First-principles data

SrLaYO4 (No. 62)
functional: DFT-HSE06
calculated smallest valence-to-conduction band separation at the same k-point: 4.85 eV
calculated band gap with SOC: 4.84 eV

Zn2TiO4 (P4122)
functional: DFT-HSE06
calculated smallest valence-to-conduction band separation at the same k-point: 4.24 eV
calculated density: 5.32 g/cm3
formation energy ΔE_cp relative to the most competing phases: 18 meV per atom
lab value: Zn2TiO4 (cubic inverse spinel, Fd-3m): optical gap = 3.56 eV (direct Tauc plot, phase assigned within multiphase powder, diffuse reflectance Tauc plot); Zn2TiO4 (spinel, Fd-3m): density = 5.12 g/cm³

CaLaTaO4F2 (No. 15)
functional: DFT-r2SCAN
calculated smallest valence-to-conduction band separation at the same k-point: 5.18 eV

Cs2K2PdTe2Cl2 (Cmmm)
functional: r2SCAN+rVV10
calculated smallest valence-to-conduction band separation at the same k-point: 1.48 eV

CdBeSe2 (No. 122)
functional: DFT-HSE06
calculated smallest valence-to-conduction band separation at the same k-point: 2.78 eV
calculated band gap with SOC: 2.66 eV
calculated density: 5.24 g/cm3
formation energy ΔE_cp relative to the most competing phases: 35 meV per atom

Ba3SrZrW3O6N6 (No. 9)
functional: DFT-HSE06
calculated smallest valence-to-conduction band separation at the same k-point: 3.15 eV
calculated band gap with SOC: 1.75 eV

Zn2Ta2NF11 (No. 5)
functional: DFT-HSE06
calculated smallest valence-to-conduction band separation at the same k-point: 5.10 eV
calculated band gap with SOC: 5.01 eV
calculated density: 4.72 g/cm3
formation energy ΔE_cp relative to the most competing phases: 26 meV per atom

La2MgMnO6 (No. 14)
functional: r2SCAN+U
calculated smallest valence-to-conduction band separation at the same k-point: 2.96 eV

ordered Cs0.5Rb0.5F (No. 62)
functional: DFT-HSE06
calculated smallest valence-to-conduction band separation at the same k-point: 7.25 eV

AlTi2VO6 (No. 146)
functional: DFT-r2SCAN
calculated smallest valence-to-conduction band separation at the same k-point: 0.59 eV

Na26ScNb7O32 (P1)
functional: DFT-HSE06
calculated smallest valence-to-conduction band separation at the same k-point: 4.47 eV

Cr2TiO8 (No. 12)
functional: DFT-HSE06
calculated smallest valence-to-conduction band separation at the same k-point: 2.76 eV

Cd2SnO4 (No. 61)
functional: DFT-HSE06
calculated smallest valence-to-conduction band separation at the same k-point: 2.01 eV
calculated band gap with SOC: 2.01 eV

ordered Mg0.5Zn0.5As (No. 14)
functional: DFT-HSE06
calculated smallest valence-to-conduction band separation at the same k-point: 1.51 eV
calculated band gap with SOC: 0.98 eV

NaMg6AlGe3O13(OH)F (No. 2)
functional: DFT-HSE06
calculated smallest valence-to-conduction band separation at the same k-point: 3.06 eV

cubic Zn2Ti3O8
functional: DFT-HSE06
calculated smallest valence-to-conduction band separation at the same k-point: 4.49 eV
calculated density: 4.53 g/cm3
formation energy ΔE_cp relative to the most competing phases: -13 meV per atom
lab value: density = 4.52 g/cm³ (ordered spinel, X-ray density)

Ru2NbAl (Fm-3m)
functional: DFT-HSE06
calculated smallest valence-to-conduction band separation at the same k-point: 0.33 eV
calculated band gap with SOC: 0.17 eV

AgPH2S (No. 3)
functional: r2SCANh
calculated smallest valence-to-conduction band separation at the same k-point: 3.11 eV
calculated density: 3.22 g/cm3
formation energy ΔE_cp relative to the most competing phases: 32 meV per atom

ZnAl2GeP4 (No. 82)
functional: DFT-HSE06
calculated smallest valence-to-conduction band separation at the same k-point: 2.07 eV
calculated band gap with SOC: 1.94 eV

LaNiF6 (No. 148)
functional: HSEsol
calculated smallest valence-to-conduction band separation at the same k-point: 3.28 eV
calculated density: 5.66 g/cm3
formation energy ΔE_cp relative to the most competing phases: 39 meV per atom

SrIn2SiSeS5 (P31)
functional: HSE06+D3
calculated smallest valence-to-conduction band separation at the same k-point: 2.73 eV
calculated density: 4.12 g/cm3

Mg8Al11Sn8As27 (No. 82)
functional: DFT-HSE06
calculated smallest valence-to-conduction band separation at the same k-point: 0.76 eV
calculated band gap with SOC: 0.68 eV

Li2PbZnS4 (No. 82)
functional: DFT-HSE06
calculated smallest valence-to-conduction band separation at the same k-point: 2.18 eV

Cs3Cu2Cl5 (No. 62)
functional: DFT-HSE06
calculated smallest valence-to-conduction band separation at the same k-point: 4.24 eV
calculated band gap with SOC: 4.22 eV

NaLi2In3Rh4F24 (R-3)
functional: DFT-HSE06
calculated smallest valence-to-conduction band separation at the same k-point: 3.64 eV

ZnPt3O7 (R-3)
functional: DFT-HSE06
calculated smallest valence-to-conduction band separation at the same k-point: 3.20 eV

BeAl2SiO6 (No. 2)
functional: DFT-HSE06
calculated smallest valence-to-conduction band separation at the same k-point: 5.44 eV

low-pressure Mg3BN3
functional: DFT-r2SCAN
calculated smallest valence-to-conduction band separation at the same k-point: 1.83 eV

CaRhTeO6 (No. 149)
functional: DFT-HSE06
calculated smallest valence-to-conduction band separation at the same k-point: 1.74 eV

Ba4Sn3O10 (No. 64)
functional: DFT-HSE06
calculated smallest valence-to-conduction band separation at the same k-point: 4.69 eV
calculated band gap with SOC: 4.66 eV

SrB2O2S2 (No. 60)
functional: DFT-HSE06
calculated smallest valence-to-conduction band separation at the same k-point: 5.06 eV

NaUVO6 (No. 14)
functional: DFT-r2SCAN
calculated smallest valence-to-conduction band separation at the same k-point: 2.35 eV